Calculated properties

TiSi2 (Cmcm, no. 63), oxygen trapped by the silicon vacancy, the lowest of the inequivalent Si sites, O next to 1 Si and 2 Ti
functional: r²SCAN
nearest O–Si separation: 1.72 Å
nearest O–Ti separation: 2.06 Å
off-center displacement of O from the vacancy at the nearest ideal Si site: 0.84 Å

asymmetric Σ17 61.9° (1 -5 5)/(-7 -1 1) GB in fluorite-type CoSi2 with interstitial O, site ranked 41 of 77 from the most stable by a learned potential, 0.99 solute atoms per nm²
functional: r²SCAN
remark: may depend on the cell's size
shortest O-Si contact: 1.67 Å
V_Voronoi(O solute): 10.9 Å³